Computed values

Calculations on Sc3MgIn [Cmcm] with r2SCAN+rVV10 yield a modulus of elasticity in shear of 35 GPa and a Young's modulus of elasticity of 88 GPa.

With r2SCAN+rVV10, we obtain for PbCs2O2 [P-1] a modulus of elasticity in shear of 10 GPa and a Young's modulus of elasticity of 26 GPa.

With DFT-r2SCAN, we obtain for ZrHfO [P-31m] a modulus of elasticity in shear of 103 GPa and a Young's modulus of elasticity of 259 GPa.

Calculations on CoBa3O5 [I4/mcm] with r2SCAN+U yield a modulus of elasticity in shear of 38 GPa and a Young's modulus of elasticity of 99 GPa.

Calculations on Bi5SnPt3 [P31m] with DFT-PBEsol yield a modulus of elasticity in shear of 24 GPa and a Young's modulus of elasticity of 64 GPa.

With r2SCAN+rVV10, we obtain for titanium oxysulfate [C2/c] a modulus of elasticity in shear of 50 GPa and a Young's modulus of elasticity of 124 GPa.

With DFT-r2SCAN, we obtain for AlCuPt2 [P4/mmm] a modulus of elasticity in shear of 92 GPa and a Young's modulus of elasticity of 241 GPa.

With r2SCAN+rVV10, we obtain for KLiBi2S4 [Cmcm] a modulus of elasticity in shear of 23 GPa and a Young's modulus of elasticity of 59 GPa.

Calculations on SrZnSnSe4 [Ama2] with r2SCAN+rVV10 yield a modulus of elasticity in shear of 20 GPa and a Young's modulus of elasticity of 50 GPa.

With DFT-r2SCAN, we obtain for double perovskite MoCaBa2O6 a modulus of elasticity in shear of 68 GPa and a Young's modulus of elasticity of 173 GPa.

With r2SCAN+rVV10, we obtain for CuZr4O2 [Cmcm] a modulus of elasticity in shear of 83 GPa and a Young's modulus of elasticity of 216 GPa.

With r2SCAN+rVV10, we obtain for In9Cu2Rb [P6/mmm] a modulus of elasticity in shear of 10 GPa and a Young's modulus of elasticity of 27 GPa.